Calculated properties

GaVO4 (Cmmm, No. 65) / PBE / crystallographic density Dx: 4.992 g cm⁻³ / nearest-neighbor distance averaged over all atoms: 1.895 angstrom / lattice parameter along the a axis: 6.357 angstrom / b: 6.704 angstrom / length of lattice vector c: 2.883 angstrom / ⟨dNN⟩ (Ga site, 6-fold coordination): 2.000 angstrom
alpha-MnSO4, ferromagnetic (001) planes stacked antiferromagnetically / r²SCAN / crystallographic density Dx: 3.486 g cm⁻³ / nearest-neighbor distance averaged over all atoms: 1.577 angstrom [experiment: MnSO4 (α, Cmcm): density = 3.47 g/cm³ (X-ray density, from lattice constants)]
LuAlO3 (R32, No. 155) / PBE / crystallographic density Dx: 7.458 g cm⁻³ / nearest-neighbor distance averaged over all atoms: 2.007 angstrom / lattice parameter along the a axis: 5.265 angstrom / ⟨dNN⟩ (Lu site, 6-fold coordination): 2.213 angstrom [experiment: LuAlO3 (perovskite, Pnma): density = 8.3 g/cm³ (single crystal, Ce-activated)]
CoAl (R-3m, No. 166), ferromagnetic (11-20) planes stacked antiferromagnetically / PBEsol / crystallographic density Dx: 6.022 g cm⁻³ / nearest-neighbor distance averaged over all atoms: 2.462 angstrom [experiment: CoAl (Pm-3m): density = 6.04 g/cm³ (given as specific gravity)]
AlGaNAs (P1, No. 1) / r²SCAN / crystallographic density Dx: 4.696 g cm⁻³ / nearest-neighbor distance averaged over all atoms: 2.062 angstrom / lattice parameter along the a axis: 6.322 angstrom / b: 7.069 angstrom / length of lattice vector c: 7.162 angstrom
FeCdSi2 (Pmn21), at 6 GPa / PBEsol / crystallographic density Dx: 6.142 g cm⁻³ / nearest-neighbor distance averaged over all atoms: 2.287 angstrom / ⟨dNN⟩ (Cd site, 6-fold coordination): 2.714 angstrom
Zn2SeTe (P3m1) / PBEsol / crystallographic density Dx: 5.566 g cm⁻³ / nearest-neighbor distance averaged over all atoms: 2.492 angstrom / lattice parameter along the a axis: 4.135 angstrom / length of lattice vector c: 6.796 angstrom / shortest distance between zinc and a neighbouring atom: 2.443 angstrom
Al4InN5 (R-3m, No. 166) / r²SCAN / crystallographic density Dx: 5.346 g cm⁻³ / nearest-neighbor distance averaged over all atoms: 2.064 angstrom / lattice parameter along the a axis: 2.941 angstrom / length of lattice vector c: 36.41 angstrom / ⟨dNN⟩ (Al site, 6-fold coordination): 2.050 angstrom
MgCdO2 (P4/nmm, No. 129) / rev-vdW-DF2 / crystallographic density Dx: 6.016 g cm⁻³ / nearest-neighbor distance averaged over all atoms: 2.126 angstrom / lattice parameter along the a axis: 3.214 angstrom / length of lattice vector c: 9.017 angstrom / ⟨dNN⟩ (Mg site, 4-fold coordination): 2.184 angstrom
HfZrSn2O8 (P422) / PBEsol / crystallographic density Dx: 7.900 g cm⁻³ / nearest-neighbor distance averaged over all atoms: 2.036 angstrom / lattice parameter along the a axis: 5.153 angstrom / length of lattice vector c: 5.027 angstrom / ⟨dNN⟩ (Sn site, 4-fold coordination): 2.003 angstrom
InF3 (Pm-3m, No. 221), -1% equibiaxial strain in (110) / PBE / crystallographic density Dx: 3.911 g cm⁻³ / nearest-neighbor distance averaged over all atoms: 2.086 angstrom / min. In–1NN distance: 2.076 angstrom / longest In–neighbour distance in the first coordination sphere: 2.096 angstrom / strain perpendicular to the (110) plane: 0.956 % [experiment: unstrained InF3 (hexagonal, R-3c): density = 4.39 g/cm³ (298 K)]
NaBiSn2O6 (P4mm, No. 99) / PBE / crystallographic density Dx: 6.297 g cm⁻³ / nearest-neighbor distance averaged over all atoms: 2.084 angstrom / lattice parameter along the a axis: 5.440 angstrom / length of lattice vector c: 5.037 angstrom / average first-shell bond length around the Sn site: 1.945 angstrom
FeNiB2 (Pmc2_1, No. 26) / PBEsol / crystallographic density Dx: 7.363 g cm⁻³ / nearest-neighbor distance averaged over all atoms: 1.950 angstrom
CoPdNi2 (R3m) / PBEsol / crystallographic density Dx: 10.10 g cm⁻³ / nearest-neighbor distance averaged over all atoms: 2.464 angstrom / lattice parameter along the a axis: 2.558 angstrom / length of lattice vector c: 24.60 angstrom / ⟨dNN⟩ (Co site, 12-fold coordination): 2.538 angstrom
CdIn2 (Fm-3m, No. 225) / PBE / crystallographic density Dx: 6.601 g cm⁻³ / nearest-neighbor distance averaged over all atoms: 3.035 angstrom / lattice parameter along the a axis: 7.008 angstrom / ⟨dNN⟩ (Cd site, 8-fold coordination): 3.035 angstrom
Pb2SSe (Pmm2, No. 25), at 1.5 GPa / rVV10 / crystallographic density Dx: 7.745 g cm⁻³ / nearest-neighbor distance averaged over all atoms: 3.038 angstrom / shortest distance between lead and a neighbouring atom: 3.038 angstrom